First-principles data

Q: What does r2SCAN+rVV10 give for a Pca2_1 ZrO2 (100) slab in vacuum (6 cation layers) (substitutions of 2 N for 3 O on both sides, 1 per 26 Å² cell on each, polar c-axis) (remark: not checked against measurements)?
A: The tensile surface stress along the 5.06 Å in-plane lattice vector (compression negative) is -2.69 N/m, the transverse surface stress (90° to the 5.06 Å cell axis, tensile > 0) is -1.60 N/m and the magnitude of the surface stress fxy (x along the 5.06 Å cell edge) is 4.55 N/m.